DFT results

Calculations on CNi₆Zn₂ [P4/mmm] with HSE yield a calculated energy band gap of 0.00 eV.
Calculations on AlAs₄Ba₄ [P4₂/nmc] with HSE yield a calculated energy band gap of 0.00 eV.
Calculations on O₉Sr₃TiV₂ [C2] with r2SCAN+U yield a calculated energy band gap of 0.53 eV.
With HSE, we obtain for Gd₂HfO₅ [Pnma] a calculated energy band gap of 5.43 eV.
With r²SCAN, we obtain for Ga₄SnZn [P6/mmm] a calculated energy band gap of 0.00 eV.
With HSE, we obtain for RbAgMn2Br8 [P-3] a calculated energy band gap of 0.19 eV.
With HSE, we obtain for Cu₂Li₁₄S₉ [P-3] a calculated energy band gap of 0.79 eV.
With r2SCAN+rVV10, we obtain for SSbSn₄Te₂ [P2/m] a calculated energy band gap of 0.00 eV.
With HSE, we obtain for CsGeS₃Sc [P2₁/m] a calculated energy band gap of 1.77 eV.
Calculations on Eu₃S₈Si₂ [R-3c] with HSE yield a calculated energy band gap of 0.00 eV.
Calculations on BiO₄Te [C2] with GW (G₀W₀@r2SCAN) yield a calculated energy band gap of 4.16 eV.
Calculations on CeEu₂Si₄ [Immm] with r²SCAN yield a calculated energy band gap of 0.00 eV.